- Ca6ZnAl (space group C2/m), neutral Zn vacancy, 32-atom cell, from the pure elements: PET-OMAD-S (machine-learned potential) formation energy 0.72 eV
- enargite Cu3AsS4, iodine substitutional on sulfur (site 2 of 3), 1-in-16 replacement: PET-OMAD-S (machine-learned potential) substitution energy 0.75 eV
- tetragonal Sc4In2O(001) surface (space group I4/mmm), thickness t = 15.1 Å: r²SCAN density of states N(E) averaged over approximately EF ± 0.2 eV 0.481 states/eV per atom
- tetragonal Pt3Pd2 (space group I4/mmm): PBEsol elastic tensor component C33 312.2 GPa, elastic tensor component C44 81.67 GPa, Poisson's ratio from the Hill-averaged bulk and shear moduli 0.380, aggregate compressional wave velocity VP 4.385 km s⁻¹, shear sound speed (polycrystalline) 1.929 km s⁻¹, Debye temperature from elastic constants 264.1 K
- SrOs2O6 (space group P-31m), (11-20) surface, 10.6 Å film: vdW-DF (remark: doubtful: it includes the strain energy of another functional's geometry) surface formation energy 0.98 J m-2
- tetragonal CaInN (space group P4/nmm), neutral vacancy on the nitrogen sublattice, 24-atom simulation cell: HISS density of states N(E) averaged over approximately EF ± 0.4 eV 0.096 states/eV per atom
- tetragonal MgIn2Ga(110) surface (space group I-4m2), thickness t = 6.6 Å: r²SCAN calculated band-gap energy 0.00 eV
- Al2V2O7 (space group C2/c), (001) surface, 4.8 Å film: LDA+U net magnetization 0.18 μB/atom